Compound	System	Functional	Remark	Mean bond distance of the stretching bonds [Å]
α-cristobalite SiO2(101) with 4.9 NH2 per nm²	band of the Hf-N stretch of N bonded to two C and Hf (mixed with the rock of NH2 bonded to Hf and Si; the lower in wavenumber of 2 such; one mode per cell) at the reacting site after the step N-H* + Hf(NEtMe)4 → N-Hf(NEtMe)3* + HNEtMe, 1.6 nm² cell	PBEsol	one of several forms of this termination; the product may have lower forms	2.063